We ran r2SCAN on B2Cr2Mg [No. 139] and found that its bulk modulus is 101 GPa. When Ba4BiInO8 [No. 65] is calculated with r2SCAN, the ΔHf is -2.4 eV per atom. We ran r2SCAN on B4FeHo [No. 55] (remark: 4f moments left out; the magnetic order is undecided) and found that its site magnetic moment (max.) is 1.56 μB, its volume magnetization μ0M is 0.00 T, its magnitude of the spin polarization at the Fermi level is 0.00 % and its energy change from FM to the most stable non-FM ordering is -1 meV per magnetic atom. When zircon-type holmium chromate(V) is calculated with r2SCAN+U (remark: 4f moments left out), the magnetic moment per atom is 0.2 Bohr magnetons per atom. When CoGaGe [Pnma] is calculated with r2SCAN, the bulk modulus is 126 GPa. We ran r2SCAN on BCTa2 [No. 59] and found that its mass per unit volume is 14.25 g/cm3, its energy relative to competing phases is 3 meV per atom, its atomisation energy per atom is 8.21 eV per atom and its DOS at EF is 0.20 per eV per atom. When MnOsZr [No. 74] is calculated with r2SCAN, the average volume per atom is 16 Å3/atom. When Ga8Os4Zr3 [No. 225] is calculated with r2SCAN, the ΔHf is -0.4 eV per atom. We ran HSE06 on B2S6Sr3 [No. 15] and found that its theoretical band gap is 3.3 eV. When the (11-23) surface of ScAuGe [P63mc] is calculated with LDA, the surface energy γ is 1.6 J/m2. We ran r2SCAN on Fe3Pt2 [No. 139] and found that its site magnetic moment (max.) is 3.32 μB, its volume magnetization μ0M is 1.74 T, its magnitude of the spin polarization at the Fermi level is 53 % and its energy change from FM to the most stable non-FM ordering is 43 meV per magnetic atom. We ran r2SCAN+U on Cu2NiO5Si [No. 15] and found that its average volume per atom is 11 Å3/atom.